Computed values

Ge–O bond cleavage in GeH$_{3}$-OH by F⁻ in aqueous solution, extra explicit waters: 3, etchant: 1 M, mechanism: associative
functional: ωB97M-V/SMD//B3LYP-D4
remark: this method missed its lab check
Gibbs energy of the product complex relative to the separated reactants (25 °C): 86.2 kJ/mol

the gas-phase ion-pair formation e⁻ + Se(NH2)(NHtBu) → Se(NHtBu)⁺ + NH2⁻ + e⁻
functional: r2SCAN-D4//ωB97X-D3(BJ)
remark: not checked against measurements
thermochemical threshold energy at 0 K: 9.25 eV

clean mixed-dimer 2×4 reconstruction of GaP(001), reaction Si2H6(g) → SiH3* + SiH3* (dissociative adsorption; SiH3 goes to the Ga atom and SiH3 to the P atom) at the two atoms of one dimer (bare Ga and bare P), lateral cell size 2.36 nm²
functional: r2SCAN+rVV10
remark: charges from the smooth valence density
total Bader charge of the atoms that came from the gas (at the transition state): -0.08 e

non-crystalline In-Zn oxide of metal composition In:Zn = 1:1, H atom (neighbours Zn at 1.60 Å (which has 3 O), In at 2.02 Å (4 O), Zn at 2.09 Å (4 O); nearest O at 2.44 and 2.44 Å) at an O vacancy with one H 2.3 Å away (charge -1; as H on metal; the missing O was bonded to 1 In and 3 Zn; the metals nearest to the vacant site are In at 1.5 Å, Zn at 1.7 Å, Zn at 1.9 Å, Zn at 2.4 Å and Zn at 3.4 Å)
functional: HSE06 on r2SCAN geometries
remark: such values missed their lab check, which had only other elements; a learned potential made the glass; it may ionize in a larger cell; metals trap two of the electrons, and in HSE06 such forms are almost never as stable as charge +1
quadrupole coupling C_Q of ²H: 0.072 MHz
field-gradient asymmetry η: 0.22

InGaZnO4 (P2/m), vacancy of O next to a vacancy of O, Ga and Zn ordered in rows, charge +1, spin 1/2, on the O site with 3 In and 1 Zn at a mean 2.12 Å and the O site with 3 In and 1 Zn at a mean 2.12 Å, about C2h symmetry, nucleus: O with 2 Ga at 1.90 to 1.91 Å and 1 Zn at 1.95 Å, 3.21 Å from the atom with the most spin, mean of 2 alike
functional: hybrid DFT (HSE06)
remark: this charge is never the stable one
principal ¹⁷O hyperfine value (smallest in size): -20.6 MHz
principal ¹⁷O hyperfine value (middle in size): -20.7 MHz
principal ¹⁷O hyperfine value (largest in size): -29.5 MHz
core-polarization part of the isotropic ¹⁷O hyperfine coupling: 1.97 MHz

quartz-type GeO$_{2}$, Hf on the Ge site paired with a Ge vacancy (HfGe–VGe), ground-state configuration in each charge state
functional: DD-r2SCAN
remark: not checked against measurements
lowest principal value of the elastic dipole (positive if it expands the crystal) (charge 0): -13.1 eV
middle principal value of the elastic dipole (positive if it expands the crystal) (charge 0): -3.2 eV
highest principal value of the elastic dipole (positive if it expands the crystal) (charge 0): 6.3 eV

MgCl$_{2}$(10$\bar{1}$4) facet, ligand transfer Cl* + CF3COOH → CF3COO* + HCl, which hands CF3COO to a top Mg atom (originally bonded to 5 Cl), A = 1.56 nm² per surface cell
functional: transition-state theory on ωB97M-V//r2SCAN+rVV10
remark: r2SCAN+rVV10 missed its lab check on barriers; a lower path may exist; the products lie above the transition state
log10 of the rate of crossing the barrier in s⁻¹ (from the gas at 1 Torr, per free site, 150 °C): 3.7
log10 of the rate of crossing the barrier in s⁻¹ (from the gas at 1 Torr, per free site, 250 °C): 2.9
log10 of the rate of crossing the barrier in s⁻¹ (from the gas at 1 Torr, per free site, 350 °C): 2.5
log10 of the rate constant of crossing the barrier in s⁻¹ (from the adsorbed state, 150 °C): 5.2
log10 of the rate constant of crossing the barrier in s⁻¹ (from the adsorbed state, 250 °C): 6.6
log10 of the rate constant of crossing the barrier in s⁻¹ (from the adsorbed state, 350 °C): 7.5

dissociation of adsorbed HCO into CH* and O* on Al-terminated Ni$_{2}$Al$_{3}$(10$\bar{1}$1)
functional: rev-vdW-DF2
remark: not checked against measurements
reaction energy (each species adsorbed separately): -2.01 eV

HfO$_{2}$($\bar{1}$11) (monoclinic phase, bare surface), ligand transfer O* + BBr3 → O-BBr2* + Br*, which hands Br to a top Hf atom (originally bonded to 6 O), A = 1.31 nm² per surface cell
functional: ωB97M-V//r2SCAN+rVV10
remark: not checked against measurements; a higher saddle may lie on the way; the saddle covers only a later part of the step
transition-state energy (relative to the separated reactants): -3.09 eV

hexagonal La$_{2}$O$_{3}$ (P$\bar{3}$m1), C on the O site (CO), total spin moment of 2 μB in the +2 charge state and 1 μB in the +1 charge state
functional: HISS
remark: one charge is never the lowest (negative U); such values missed their lab check
vertical emission energy if radiative (electron capture at charge +2): 1.18 eV
vertical photoionization energy (electron release from charge +1): 3.36 eV

the gas-phase protolysis Si(CH3)4 + CH3C(O)OH → Si(CH3)3(OC(CH3)(O)) + CH4
functional: transition-state theory with Eckart tunneling on ωB97M-V//ωB97X-D3(BJ)
remark: this method missed its lab check on rates
log10 of the reaction probability per collision (100 °C, high-pressure limit): -28.4
log10 of the reaction probability per collision (200 °C, high-pressure limit): -23.7
log10 of the reaction probability per collision (300 °C, high-pressure limit): -20.5
log10 of the reaction probability per collision (400 °C, high-pressure limit): -18.3

ZrSSe (S-Zr-Se from the bottom) on PtSe$_{2}$ bilayer midway between AbC AcB and AbC BaC stacking, stacking sequence read from the bottom up, capital letters denote anions, lattice-matched by strain
functional: DFT (LDA)
remark: not checked against measurements
energy relative to AbC AcB stacking: 0.96 meV per unit cell
interlayer spacing between the facing atomic planes: 2.970 Å
electrostatic potential step (vacuum above minus below): -65.4 mV